DFT results

According to harmonic transition-state theory on r2SCAN+rVV10//rev-vdW-DF2, the reaction Ru(Me-amd)* + H* → Ru* + HMe-amd* on Al-terminated RuAl(100) (HMe-amd: N,N'-dimethylacetamidine, Me-amd: N,N'-dimethylacetamidinate) (remark: the same calculation in rev-vdW-DF2 missed its lab check on barriers; the saddle is only one stage's, and another may be higher; a lower path, on which other bonds change too, may exist; DFT didn't follow the whole path) has a common logarithm of the rate constant of the forward reaction in s⁻¹ per site, at 200 °C and unit coverages of -1.5, a common logarithm of the rate constant of the forward reaction in s⁻¹ per site, at 300 °C and unit coverages of 1.0, a common logarithm of the rate constant of the forward reaction in s⁻¹ per site, at 400 °C and unit coverages of 2.7 and a log10 of the reverse rate coefficient in s⁻¹ per surface site at 300 °C, for unit coverages of the reacting species of 3.6.